Simulation summary

Task: estimate the rev-vdW-DF2 result for HCO on the (111) surface of iridium (remark: this method missed its lab check).
Answer: formation energy (against CH4(g), H2O(g) and H2(g)) 1.14 eV

Task: estimate the r2SCAN+rVV10//rev-vdW-DF2 result for CH3C(CH)(O)O adsorbed on Ru(10-11) (remark: the same calculation in rev-vdW-DF2 missed its lab check).
Answer: formation energy (against CH4(g), H2O(g) and H2(g)) 2.32 eV

Q: What does optB88-vdW//rev-vdW-DF2 give for Zn(acac) adsorbed on Rh(111) (acac: acetylacetonate) (remark: the same calculation in rev-vdW-DF2 missed its lab check)?
A: The formation energy (against Zn(s), CH4(g), H2O(g) and H2(g)) is 3.33 eV.

Task: estimate the HSE06 (relaxed in HSE06) result for F on O's site in amorphous In-Ga oxide (In:Ga = 1:5) (at an O site originally bonded to Ga at 1.85 Å, Ga at 1.90 Å, Ga at 1.91 Å, Fermi level at the conduction band minimum, against ½F2 and ½O2) (remark: a learned potential made the glass; not checked against measurements; one site in one model).
Answer: formation energy (charge +1) 0.77 eV and formation energy (charge -1) 0.72 eV

Q: What does r2SCAN+rVV10//rev-vdW-DF2 give for the adsorbate cyclo[C(CC)CCHCHCH] on a CoAl(110) slab with Al and Co both in the terminating layer (remark: the same calculation in rev-vdW-DF2 missed its lab check; the slab's lower magnetic state isn't used)?
A: The formation energy (against CH4(g) and H2(g)) is 9.54 eV.

Task: estimate the DD-PBE0 result for O interstitial in amorphous Ga-Zn-O (Ga:Zn = 5:1) (at a site where it rests at charge 0 as a peroxide ion, with O bonded to Ga at 1.88 Å, Zn at 2.33 Å, and O bonded to Ga at 1.96 Å, Zn at 2.05 Å, Fermi level at the conduction band minimum, against ½O2) (remark: a learned potential made the glass; not checked against measurements, and a related check on crystals missed; a single hole may be bound too weakly; one site in one model).
Answer: formation energy (charge -1) 0.01 eV

Q: What does RPBE//rev-vdW-DF2 give for Ru(CO)3 adsorbed at the Ru/Si-terminated (110) face of CsCl-type RuSi (remark: the same calculation in rev-vdW-DF2 missed its lab check)?
A: The formation energy (against Ru(s), CH4(g), H2O(g) and H2(g)) is 5.28 eV.

Q: What does r2SCAN+rVV10//rev-vdW-DF2 give for SiH3 on the Ni/Si-terminated (111) surface of NiSi (remark: the same calculation in rev-vdW-DF2 missed its lab check)?
A: The formation energy (against SiH4(g) and H2(g)) is -0.97 eV.